Calculated properties

| crystal | symmetry | system | functional | result |
|---|---|---|---|---|
| tetragonal palladium aluminum selenide PdAl2Se4 | P-42m, No. 111 | - | PBEsol | density of states within about 0.2 eV of the Fermi level 0.642 states/eV per atom; shear modulus (Hill average) 8.17 GPa; Young's modulus (Hill average) 23.02 GPa; elastic constant C11 50.60 GPa; elastic constant C12 46.52 GPa; elastic constant C13 30.72 GPa |
| CaLi2InS4 | I-42m | on the lattice of CaAg2InS4 | PBEsol | density of states within about 0.2 eV of the Fermi level 0.880 states/eV per atom |
| HfAg2 | P6/mmm | - | LDA | density of states within about 0.2 eV of the Fermi level 0.618 states/eV per atom; mean Fermi velocity 5.271 10⁵ m/s |
| cubic Ti-Pt compound Ti5Pt3 | Im-3m, No. 229 | on the lattice of Ti5Rh3 | LDA | density of states within about 0.2 eV of the Fermi level 0.809 states/eV per atom |
| hexagonal Nb-Au compound NbAu2 | P6/mmm, No. 191 | at 12 GPa | optB88-vdW | density of states within about 0.2 eV of the Fermi level 0.304 states/eV per atom; mean Fermi velocity 6.391 10⁵ m/s |
| tetragonal yttrium platinum phosphide YPt3P | P4mm, No. 99 | -3% biaxial strain in the (001) plane | r2SCAN+SOC | density of states within about 0.2 eV of the Fermi level 0.372 states/eV per atom; energy relative to the unstrained cell 31.51 meV/atom; mean in-plane stress, positive in tension -10.47 GPa |
| tetragonal trinickel silicide | I4/mmm, No. 139 | - | r²SCAN | density of states within about 0.2 eV of the Fermi level 0.595 states/eV per atom; mean Fermi velocity 3.867 10⁵ m/s; Drude plasma energy (mean over directions) 5.370 eV; Drude plasma energy (in the basal plane) 4.420 eV; Drude plasma energy (along c) 6.886 eV; resistivity times mean free path, ρλ (mean over directions) 8.531 10⁻¹⁶ Ω m² |
| tetragonal scandium iridium silicide ScIrSi3 | I4mm, No. 107 | - | r²SCAN | density of states within about 0.2 eV of the Fermi level 0.275 states/eV per atom |
| hexagonal CGeTaZr | P-6m2, No. 187 | - | LDA (VWN) | density of states within about 0.2 eV of the Fermi level 0.534 states/eV per atom |
| tetragonal GeMg2SiSr2 | P4mm, No. 99 | - | LDA | density of states within about 0.2 eV of the Fermi level 0.110 states/eV per atom |
| indium monotelluride-II | - | -1% uniaxial strain along [111] | r²SCAN | density of states within about 0.2 eV of the Fermi level 0.478 states/eV per atom; mean Fermi velocity 9.501 10⁵ m/s; energy relative to the unstrained cell 0.423 meV/atom; uniaxial stress, positive in tension -0.426 GPa |
| tetragonal iron copper sulfide FeCuS | P4/nmm, No. 129 | - | PBEsol+SOC | density of states within about 0.2 eV of the Fermi level 0.418 states/eV per atom |